Simulation summary

Hf3Si2 (P4/mbm), Pb substituting for Hf (6-fold site), 1 in 18 by DFT (r2SCAN) → DOS within ~0.4 eV of EF 0.544 states/eV per atom
NbSn₃S₇Se (P3m1), As(Se) center, sublattice concentration 1/4 by vdW-DF-cx → DOS within ~0.4 eV of EF 0.193 states/eV per atom